Calculated properties

compound  space group  theory  result
Cs3NaCr2Br9  P-3m1  r2SCAN+U+rVV10  mean Bader charge on cesium atoms 0.85 e; mean Bader charge on sodium atoms 0.87 e; mean Bader charge on chromium atoms 1.41 e; mean Bader charge on bromine atoms -0.69 e
Fe1 Pd3 Pt4  I4/mmm, No. 139  r²SCAN  average interband contribution to Im(ε) in the 800–2500 nm range 70